hybrid DFT (HSE06) gives a (100) slab of Pt<sub>2</sub>NiZn (I4/mmm) (5.8 Å thin film) (remark: doubtful: it includes the strain energy of another functional's geometry) a surface formation energy of 1.87 J m⁻².

DFT-PBEsol predicts that a (110) slab of Ta<sub>3</sub>VW<sub>4</sub> (P4/mmm) (4.5 Å thin film) has a surface formation energy of 3.13 J m⁻².

SevenNet-l3i5 (machine-learned potential) predicts that a (100) slab of BaBiS<sub>2</sub>F (P4/nmm) (6.3 Å thin film) has a surface formation energy of 0.51 J m⁻².

hybrid DFT (HSE06) gives a (010) slab of Y<sub>3</sub>Sc<sub>2</sub>InN<sub>6</sub> (Cmmm) (14.2 Å thin film) a surface formation energy of 1.07 J m⁻².

DFT (r2SCAN) gives a (110) slab of Sr<sub>2</sub>MgZn (P4/mmm) (13.7 Å thin film) a surface formation energy of 0.54 J m⁻².

DFT (r2SCAN) predicts that the (100) surface of TiVAs (P4/nmm) (8.9 Å film) has a surface formation energy of 2.09 J m⁻².

BEEF-vdW gives a (010) slab of LaCo<sub>2</sub>Zn<sub>5</sub> (Immm) (3.6 Å thin film) (remark: doubtful: it includes the strain energy of another functional's geometry) a surface formation energy of 1.08 J m⁻².

DFT (r2SCAN) predicts that a (110) slab of V<sub>4</sub>CrIr<sub>5</sub> (P4/mmm) (7.6 Å thin film) has a surface formation energy of 3.30 J m⁻².

DFT-PBEsol predicts that a (100) slab of CeRu2P2 (I4/mmm, tetragonal) (8.0 Å thick film) has a surface formation energy of 1.81 J m⁻².

DFT-PBEsol gives a (001) slab of TaRh<sub>2</sub> (I4<sub>1</sub>/amd) (6.0 Å thin film) a surface formation energy of 2.96 J m⁻².

r²SCAN+SOC gives a (010) slab of TaRh<sub>6</sub>Pt<sub>5</sub> (Cmmm) (17.4 Å thin film) (remark: doubtful: it includes the strain energy of another functional's geometry) a surface formation energy of 2.19 J m⁻².

DFT-PBEsol predicts that a (0001) slab of Cu<sub>2</sub>HfP<sub>2</sub> (P-3m1) (12.1 Å thin film) has a surface formation energy of 0.78 J m⁻².

DFT (LDA) predicts that the (010) surface of Cd3S2Te (Imm2) (19.3 Å film) (remark: doubtful: it includes the strain energy of another functional's geometry) has a surface formation energy of 0.49 J m⁻².

DFT (LDA) predicts that the (100) surface of KHI2 (I4/mcm) (7.9 Å film) has a surface formation energy of 0.21 J m⁻².

PET-MAD-S 1.6 (machine-learned potential) gives a (10-11) slab of BaCaBiBr (R-3m) (9.0 Å thin film) a surface formation energy of 0.51 J m⁻².

GAM gives a (110) slab of ZrTi<sub>2</sub>Ru<sub>3</sub> (P4/mmm) (6.6 Å thin film) (remark: doubtful: it includes the strain energy of another functional's geometry) a surface formation energy of 2.67 J m⁻².